Crystal  System  Theory  Remark  Result
WS₂ (4 layers, stacked AbA BcB CaC AbA)  registry given bottom first, anions in caps  r2SCAN+rVV10  -  interlayer spacing between layers 1 and 2 from the bottom (nearest atomic planes) 3.131 Å; interlayer spacing between layers 2 and 3 from the bottom (nearest atomic planes) 3.123 Å; interlayer spacing between layers 3 and 4 from the bottom (nearest atomic planes) 3.132 Å
3-layer MoS₂ slab with the stacking sequence AbA-BaB-AbA  registry given bottom first, anions in caps  r2SCAN+rVV10  -  interlayer spacing between layers 1 and 2 from the bottom (nearest atomic planes) 3.118 Å; interlayer spacing between layers 2 and 3 from the bottom (nearest atomic planes) 3.118 Å
a 4-layer stack of WSe2 in AbA CaC AcA CaC stacking  sites lettered from the bottom, anions in capitals  r2SCAN+rVV10  -  interlayer spacing between layers 1 and 2 from the bottom (nearest atomic planes) 3.273 Å; interlayer spacing between layers 2 and 3 from the bottom (nearest atomic planes) 3.256 Å; interlayer spacing between layers 3 and 4 from the bottom (nearest atomic planes) 3.260 Å
5-layer stack of BN in Ab Ca Ab Ca Ab stacking  registry given bottom first, anions in caps  optB86b-vdW  not checked against measurements  interlayer spacing between layers 1 and 2 from the bottom (nearest atomic planes) 3.255 Å; interlayer spacing between layers 2 and 3 from the bottom (nearest atomic planes) 3.247 Å; interlayer spacing between layers 3 and 4 from the bottom (nearest atomic planes) 3.247 Å; interlayer spacing between layers 4 and 5 from the bottom (nearest atomic planes) 3.255 Å
three-layer WSe₂/MoSe₂/WSe₂ vdW heterostack with stacking order AbA-BcB-AbA  sites labeled bottom to top, uppercase for anions and lowercase for cations, strained to the same lattice parameter  r2SCAN+rVV10  not checked against measurements  interlayer spacing between layers 1 and 2 from the bottom (nearest atomic planes) 3.258 Å; interlayer spacing between layers 2 and 3 from the bottom (nearest atomic planes) 3.258 Å
a stack of MoS2, WS2 and WS2 (bottom to top) in AbA BcB CaC stacking  sites lettered from the bottom, anions in capitals, strained to a common lattice  rev-vdW-DF2  not checked against measurements  interlayer spacing between layers 1 and 2 from the bottom (nearest atomic planes) 3.036 Å; interlayer spacing between layers 2 and 3 from the bottom (nearest atomic planes) 3.049 Å